La6As5Te (C2/m) by r2SCAN+rVV10 -> unscreened plasma energy of the conduction electrons 2.77 eV, lowest plasmon energy 0.85 eV, extent of the optically clear region above the plasmon energy 0.51 eV, solar absorptance of an opaque sample 66 %, visible transmittance T_vis at a film thickness of 10 nm 46 %, energy width ΔE of the hyperbolic window 0.00 eV
Y3Mg3PdZn2 (P-62m) by r²SCAN -> unscreened plasma energy of the conduction electrons 3.60 eV, smallest eigenvalue of the unscreened plasma frequency tensor 3.03 eV, lowest plasmon energy 11.51 eV, −Re(ε)/Im(ε) at a wavelength of 633 nm 0.59, solar absorptance of an opaque sample 37 %, visible transmittance T_vis at a film thickness of 10 nm 35 %
V5Cr4Mn (P4/mmm) by r²SCAN -> unscreened plasma energy of the conduction electrons 5.29 eV, smallest eigenvalue of the unscreened plasma frequency tensor 4.35 eV, lowest plasmon energy 10.37 eV, solar absorptance of an opaque sample 43 %, visible transmittance T_vis at a film thickness of 10 nm 15 %, energy width ΔE of the hyperbolic window 0.00 eV
Ni5Si3 (I4cm) by r²SCAN -> unscreened plasma energy of the conduction electrons 2.51 eV, smallest eigenvalue of the unscreened plasma frequency tensor 1.62 eV, lowest plasmon energy 19.61 eV, −Re(ε)/Im(ε) at a wavelength of 633 nm 0.03, solar absorptance of an opaque sample 45 %, visible transmittance T_vis at a film thickness of 10 nm 26 %
Ba2GeSi (P21/m) by r²SCAN -> unscreened plasma energy of the conduction electrons 1.71 eV, smallest eigenvalue of the unscreened plasma frequency tensor 1.01 eV, lowest plasmon energy 10.40 eV, solar absorptance of an opaque sample 60 %, visible transmittance T_vis at a film thickness of 10 nm 35 %, energy width ΔE of the hyperbolic window 0.00 eV
SrZrSb2 (R-3m) by r2SCAN+rVV10 -> unscreened plasma energy of the conduction electrons 2.40 eV, smallest eigenvalue of the unscreened plasma frequency tensor 1.98 eV, lowest plasmon energy 14.56 eV, solar absorptance of an opaque sample 58 %, visible transmittance T_vis at a film thickness of 10 nm 51 %, energy width ΔE of the hyperbolic window 0.00 eV
Re3P4 (C2/m) by r²SCAN -> unscreened plasma energy of the conduction electrons 3.44 eV, smallest eigenvalue of the unscreened plasma frequency tensor 2.38 eV, solar absorptance of an opaque sample 54 %, visible transmittance T_vis at a film thickness of 10 nm 28 %, ⟨ε_2^inter⟩ (800–2500 nm) 16
LaNiPtGa2 (P4/nmm) by r²SCAN -> unscreened plasma energy of the conduction electrons 3.91 eV, smallest eigenvalue of the unscreened plasma frequency tensor 2.60 eV, lowest plasmon energy 13.23 eV, −Re(ε)/Im(ε) at a wavelength of 633 nm 0.10, solar absorptance of an opaque sample 39 %, visible transmittance T_vis at a film thickness of 10 nm 27 %
Ba2Zn15In2 (R-3m) by r²SCAN -> unscreened plasma energy of the conduction electrons 3.56 eV, smallest eigenvalue of the unscreened plasma frequency tensor 3.48 eV, lowest plasmon energy 11.35 eV, −Re(ε)/Im(ε) at a wavelength of 633 nm 0.51, solar absorptance of an opaque sample 27 %, visible transmittance T_vis at a film thickness of 10 nm 11 %
Li2Pr2Ge3 (Cmcm) by r²SCAN -> unscreened plasma energy of the conduction electrons 2.00 eV, smallest eigenvalue of the unscreened plasma frequency tensor 1.43 eV, lowest plasmon energy 14.35 eV, solar absorptance of an opaque sample 52 %, visible transmittance T_vis at a film thickness of 10 nm 24 %, energy width ΔE of the hyperbolic window 0.00 eV
Y5Sb4Te (I4/m) by r2SCAN+rVV10 -> unscreened plasma energy of the conduction electrons 3.27 eV, lowest plasmon energy 0.88 eV, extent of the optically clear region above the plasmon energy 0.12 eV, solar absorptance of an opaque sample 62 %, visible transmittance T_vis at a film thickness of 10 nm 36 %, energy width ΔE of the hyperbolic window 0.00 eV
Ba4Bi3 (I-43d) by r2SCAN+rVV10 -> unscreened plasma energy of the conduction electrons 1.50 eV, lowest plasmon energy 9.20 eV, solar absorptance of an opaque sample 69 %, visible transmittance T_vis at a film thickness of 10 nm 42 %, ⟨ε_2^inter⟩ (800–2500 nm) 6.7
Ti4Nb3Mo4 (C2/m) by r²SCAN -> unscreened plasma energy of the conduction electrons 3.99 eV, smallest eigenvalue of the unscreened plasma frequency tensor 3.27 eV, lowest plasmon energy 10.36 eV, −Re(ε)/Im(ε) at a wavelength of 633 nm 0.22, solar absorptance of an opaque sample 34 %, visible transmittance T_vis at a film thickness of 10 nm 19 %
MgNb2Ni9 (P4/mmm) by r²SCAN -> unscreened plasma energy of the conduction electrons 2.12 eV, smallest eigenvalue of the unscreened plasma frequency tensor 1.66 eV, lowest plasmon energy 15.08 eV, solar absorptance of an opaque sample 36 %, visible transmittance T_vis at a film thickness of 10 nm 10 %, energy width ΔE of the hyperbolic window 0.00 eV
CaRh5P2 (Immm) by r²SCAN -> unscreened plasma energy of the conduction electrons 3.73 eV, smallest eigenvalue of the unscreened plasma frequency tensor 3.04 eV, lowest plasmon energy 19.85 eV, −Re(ε)/Im(ε) at a wavelength of 633 nm 0.22, solar absorptance of an opaque sample 40 %, visible transmittance T_vis at a film thickness of 10 nm 24 %
La3Mg3Ir2Pd (P-62m) by r²SCAN -> unscreened plasma energy of the conduction electrons 2.77 eV, smallest eigenvalue of the unscreened plasma frequency tensor 2.41 eV, lowest plasmon energy 12.25 eV, −Re(ε)/Im(ε) at a wavelength of 633 nm 0.12, solar absorptance of an opaque sample 40 %, visible transmittance T_vis at a film thickness of 10 nm 26 %